Compound	Theory	Remark	Highest occupied level vs. bulk VBM [eV]	Lowest empty level relative to the bottom of the bulk conduction band [eV]
the Σ13 (510)[001] symmetric tilt grain boundary in diamond-cubic Si	DFT-PBEsol	from thin grains and few k-points, so it can be tenths of an eV off; a lower structure may exist	-0.27	0.06
Σ25 (430)[001] symmetric tilt grain boundary in rock-salt MgO	DFT-PBEsol	from thin grains and few k-points, so it can be tenths of an eV off; the two grains' band edges are offset, which narrows the gap; may depend on the cell's size	0.67	-0.45